Simulation summary

Within r²SCAN, C1 F1 O3 Rb3 (No. 167) is found to have a total magnetic moment per atom of 0.0 μB per atom.
Within r2SCAN+rVV10, the (0 0 1) surface plane of Hg1 K2 O2 (No. 139) is found to have an ionisation energy I at the semilocal level of 3.26 eV and an electron affinity (semilocal DFT) of 0.86 eV.
Within r²SCAN, CsCrO3Cl (P21/c) is found to have a total magnetic moment per atom of 0.0 μB per atom.
Al2 Bi1 P1 (No. 115) was studied in r²SCAN, where its density ρ equals 4.74 g/cm^3, its ΔE vs. competing phases equals 116 meV/atom and its cohesive energy E_c equals 3.47 eV atom⁻¹.
Within r²SCAN, LaB3O6 (C2/c) is found to have a formation enthalpy of -3.0 eV atom⁻¹.
A neutral O monovacancy in thallium iridate (Tl2Ir2O7) (No. 227) (O-rich growth conditions) was studied in r²SCAN, where its formation enthalpy equals 0.3 eV.
Within r2SCAN+rVV10, the (1 1 0) surface plane of Ga1 O6 Pr3 (No. 36) (remark: 4f levels left out) is found to have a valence band maximum below the vacuum level of 5.1 eV.
Within r²SCAN, As4 Cd2 Si1 (No. 62) is found to have a V/N of 24 Å³ per atom.
The (1 1 0) surface plane of Heusler Ni2NbGa was studied in r²SCAN (remark: on (110), C next to Nb, H to Nb and Ni), where its r2SCAN E_act for CH4_ads dissociation equals 0.70 eV, its energy barrier for dissociating gaseous CH4 on the surface (r²SCAN) equals 0.395 eV, its r2SCAN dissociative adsorption energy of CH4 (adjacent fragments) equals -0.61 eV and its TS energy for CH4 bond scission calculated with the r2SCAN meta-GGA equals 0.39 eV.
Gd3YO6 (R-3) was studied in HSE06, on the structure from r2SCAN, of the electrons alone, at long wavelengths, where its birefringence δ equals 0.015 and its refr. index equals 1.920.
ordered Mg0.5Hg0.5Se (No. 122) was studied in the study of doping limits (r2SCAN, against HSE06's band edges), where its Fermi-level limit for hole doping, measured upward from the top of the valence band equals 0.33 eV and its upper limit of the Fermi level under n-type doping, measured down from the CBM equals -0.308 eV.
The (0 0 1) surface plane of indium gallium zinc oxide (ZnInGaO4) (No. 11) was studied in HSE06, as a correction to r2SCAN+rVV10, where its IP_HSE06 equals 7.41 eV and its HSE06 electron affinity of the most stable surface equals 4.49 eV.
VCl3·6H2O (No. 167) was studied in r2SCAN+rVV10, where its formation enthalpy equals -1.2 eV atom⁻¹.
The (0 1 0) surface plane of Bi1 La1 O4 (No. 15) was studied in r²SCAN, where its surface energy γ equals 0.8 J m⁻².
Within r2SCAN, against HSE06's band edges, Ti incorporated on the Cu sublattice in Cu3 P1 S2 Se2 (No. 31) is found to have a donor transition level below the conduction band minimum of 0.89 eV, an acceptor transition level relative to the valence band maximum of 0.69 eV and a min(E_T − E_V, E_C − E_T) for the deepest defect level of 0.69 eV.
Within r²SCAN, Er1 Pd3 S4 (No. 223) (remark: 4f moments left out) is found to have a total magnetic moment per atom of 0.0 μB per atom.